Simulation summary

r²SCAN molecular dynamics run on GaN(0001), with three F for every four top Ga atoms, recoil ejection of N from the surface, kick along the outward normal to the N atom, which has 4 N-Ga bonds to the surface and lies 2.34 Å below the highest atom, 1.05 nm² cell at 0 K, one trajectory after a recoil of 11.44 eV finished: N restoring force (t = 56.39 fs) = 0.29 eV/Å, N restoring force (t = 71.01 fs) = 0.21 eV/Å
r²SCAN molecular dynamics run on clean Cu(111) + 18.2 N/nm², recoil ejection of N from the surface, individual trajectory of nitrogen recoiling perpendicularly outward from the very top of the slab, initial kinetic energy 6.513 eV, 4 N–Cu bonds to the surface, 0 K, 0.66 nm² cell finished: N restoring force (t = 76.19 fs) = 0.06 eV/Å